DFT results

r2SCAN gives a neutral La antisite on the Ni site (next to 3 Ga, 1 La, 3 Ni and 3 Y) in Ga<sub>2</sub>Ni<sub>4</sub>YLa (No. 187) (32-atom host supercell) a mean radial displacement of the defect's first coordination shell (positive outward) of 0.169 Å and a maximum atomic displacement in the host lattice of 0.424 Å.
r2SCAN gives a neutral Te-on-As antisite (site 1 of 3) in Sc6As5Te (C2/m) (36-atom cell) a mean radial displacement of the defect's first coordination shell (positive outward) of 0.139 Å and a maximum atomic displacement in the host lattice of 0.146 Å.
r2SCAN predicts that a neutral O vacancy (site 4 of 4) in NbTaK<sub>2</sub>O<sub>6</sub> (No. 8) (30-atom host supercell) has a mean radial displacement of the defect's first coordination shell (positive outward) of 0.077 Å and a maximum atomic displacement in the host lattice of 0.165 Å.
r2SCAN gives a neutral Sc vacancy (next to 6 S) in Sc<sub>4</sub>SbS<sub>3</sub> (No. 194) (48-atom host supercell) a mean radial displacement of the defect's first coordination shell (positive outward) of 0.029 Å and a maximum atomic displacement in the host lattice of 0.082 Å.
r2SCAN predicts that a neutral Y vacancy (site 1 of 3) in Ag<sub>4</sub>Y<sub>3</sub>Mg (No. 123) (32-atom host supercell) has a mean radial displacement of the defect's first coordination shell (positive outward) of 0.097 Å and a maximum atomic displacement in the host lattice of 0.134 Å.
r2SCAN gives a neutral Pt vacancy in Ni<sub>4</sub>PtFe<sub>3</sub> (No. 139) (32-atom host supercell) a mean radial displacement of the defect's first coordination shell (positive outward) of -0.058 Å and a maximum atomic displacement in the host lattice of 0.121 Å.
r2SCAN gives a neutral Ru vacancy (site 3 of 3) in GaRu<sub>5</sub>Zr<sub>4</sub> (No. 123) (40-atom host supercell) a mean radial displacement of the defect's first coordination shell (positive outward) of -0.004 Å and a maximum atomic displacement in the host lattice of 0.115 Å.
r2SCAN gives a neutral Ge vacancy (site 1 of 3) in Fe11Ge5 (Pm-3m) (32-atom cell) a mean radial displacement of the defect's first coordination shell (positive outward) of -0.065 Å and a maximum atomic displacement in the host lattice of 0.065 Å.
r2SCAN predicts that a neutral Pt antisite on the Cu site (next to 3 Cu and 5 Pt) in Cu<sub>5</sub>Pt<sub>5</sub>Y<sub>2</sub> (No. 47) (24-atom host supercell) has a mean radial displacement of the defect's first coordination shell (positive outward) of 0.053 Å and a maximum atomic displacement in the host lattice of 0.128 Å.
r2SCAN gives a neutral Sr vacancy in SrAsH (R3m) (36-atom cell) a mean radial displacement of the defect's first coordination shell (positive outward) of -0.479 Å and a maximum atomic displacement in the host lattice of 0.505 Å.
r2SCAN predicts that a neutral La vacancy in NiLaSiN (No. 129) (32-atom host supercell) has a mean radial displacement of the defect's first coordination shell (positive outward) of 0.143 Å and a maximum atomic displacement in the host lattice of 0.182 Å.
r2SCAN gives a neutral Ti vacancy in TiIn3 (I4/mmm) (36-atom cell) a mean radial displacement of the defect's first coordination shell (positive outward) of -0.031 Å and a maximum atomic displacement in the host lattice of 0.126 Å.
r2SCAN gives a neutral W vacancy in Mo<sub>2</sub>WTa (No. 123) (32-atom host supercell) a mean radial displacement of the defect's first coordination shell (positive outward) of -0.030 Å and a maximum atomic displacement in the host lattice of 0.031 Å.
r2SCAN predicts that a neutral S antisite on the Te site (site 1 of 3) in Zn<sub>3</sub>CdSTe<sub>3</sub> (No. 6) (32-atom host supercell) has a mean radial displacement of the defect's first coordination shell (positive outward) of -0.226 Å and a maximum atomic displacement in the host lattice of 0.245 Å.
r2SCAN predicts that a neutral Al vacancy (site 4 of 6) in Al<sub>6</sub>Ni<sub>3</sub>NbTa<sub>2</sub> (No. 8) (36-atom host supercell) has a mean radial displacement of the defect's first coordination shell (positive outward) of -0.022 Å and a maximum atomic displacement in the host lattice of 0.146 Å.
r2SCAN predicts that a neutral Pd vacancy (site 3 of 3) in Ga<sub>3</sub>Pd<sub>4</sub>Y<sub>2</sub>Ge (No. 115) (30-atom host supercell) has a mean radial displacement of the defect's first coordination shell (positive outward) of -0.235 Å and a maximum atomic displacement in the host lattice of 0.335 Å.
r2SCAN gives a neutral Zr vacancy (20-fold site) in ZrCuAl2 (C2/m) (36-atom cell) a mean radial displacement of the defect's first coordination shell (positive outward) of -0.007 Å and a maximum atomic displacement in the host lattice of 0.107 Å.
r2SCAN gives a neutral In vacancy (6-fold site) in In<sub>4</sub>ZnCdO<sub>8</sub> (No. 160) (28-atom host supercell) a mean radial displacement of the defect's first coordination shell (positive outward) of 0.182 Å and a maximum atomic displacement in the host lattice of 0.354 Å.
r2SCAN gives a neutral Ca vacancy in CaNi5 (P6/mmm) (36-atom cell) a mean radial displacement of the defect's first coordination shell (positive outward) of -0.086 Å and a maximum atomic displacement in the host lattice of 0.344 Å.
r2SCAN gives a neutral Se vacancy (site 2 of 3) in HgCdSSe (No. 156) (36-atom host supercell) a mean radial displacement of the defect's first coordination shell (positive outward) of -0.401 Å and a maximum atomic displacement in the host lattice of 0.704 Å.
r2SCAN predicts that a neutral Ru vacancy (next to 6 Al, 2 Nb and 6 Ru) in Al<sub>5</sub>NiRu<sub>5</sub>Nb (No. 119) (24-atom host supercell) has a mean radial displacement of the defect's first coordination shell (positive outward) of -0.005 Å and a maximum atomic displacement in the host lattice of 0.056 Å.
r2SCAN gives a neutral N vacancy in Zr<sub>2</sub>N<sub>2</sub>Te (No. 164) (30-atom host supercell) a mean radial displacement of the defect's first coordination shell (positive outward) of 0.082 Å and a maximum atomic displacement in the host lattice of 0.095 Å.
r2SCAN gives a neutral Al vacancy in Ti2Pd2Au2InAl (P-4m2) (32-atom cell) a mean radial displacement of the defect's first coordination shell (positive outward) of -0.088 Å and a maximum atomic displacement in the host lattice of 0.142 Å.
PBEsol predicts that a neutral Ge antisite on the Pd site in PdMn<sub>2</sub>Sc<sub>3</sub>Ge<sub>3</sub> (No. 38) (36-atom host supercell) (remark: not the ground state) has a mean radial displacement of the defect's first coordination shell (positive outward) of 0.014 Å and a maximum atomic displacement in the host lattice of 0.101 Å.